DFT results

* SrLaPt2Zn2 (space group P-3m1): PET-OMat-S (machine-learned potential) elastic stiffness c44 20.03 GPa, Poisson's ratio (Voigt–Reuss–Hill average) 0.378, polycrystalline longitudinal elastic wave velocity v_l 3.010 km/s, v_t (polycrystal) 1.334 km/s, θ_D from elastic constants 156.5 K
* ZnAgGaTe3 (space group Cm): PBEsol enthalpy of formation -0.27 eV atom⁻¹
* NaAgS (space group P4/nmm): PBEsol atomic volume 19.2 Å^3/atom
* BaSr2V2O8 (space group R3m): revPBE0 computed bandgap energy 6.23 eV
* double perovskite NaLa2TaO6: PBEsol atomic volume 13.7 Å^3/atom
* SrZrP2O8 (space group C2/m): PBEsol G_VRH 39.77 GPa, isotropic Young's modulus in the Voigt–Reuss–Hill (VRH) scheme 98.68 GPa, Poisson's ratio (Voigt–Reuss–Hill average) 0.240, polycrystalline longitudinal elastic wave velocity v_l 5.638 km/s, v_t (polycrystal) 3.296 km/s
* B7N5P2 (space group I-4m2), at 5 GPa: GFN1-xTB (tight binding) atomic volume 7.4 Å^3/atom
* cubic Laves phase NbCr2, +1% isotropic strain within the (001) plane: PBEsol (remark: without LO-TO splitting) highest-frequency Γ mode without LO–TO splitting 410 cm^-1
* zinc blende CdS (space group F-43m), under +1.5% shear between [110] and [001]: HSE06 computed bandgap energy 1.87 eV; vs experiment: unstrained CdS (zincblende, F-43m): band gap = 2.53 eV (0 K, direct)
* GeS2 (space group P3121), +1.5% isotropic strain within the (0001) plane: r2SCAN (remark: without LO-TO splitting) highest-frequency Γ mode without LO–TO splitting 405 cm^-1
* TiAlB4 (space group P6/mmm), 2/2 SL: PBEsol DOS within ~0.4 eV of E_F 0.202 states/eV per atom
* HfMo4 (space group R-3m): r2SCAN crystallographic density D_x 11.32 g/cm³, mean nearest-neighbour distance 2.720 Å, a-axis length 4.525 Å, c lattice constant 13.96 Å, ⟨d_NN⟩ (Hf site, 8-fold coordination) 2.813 Å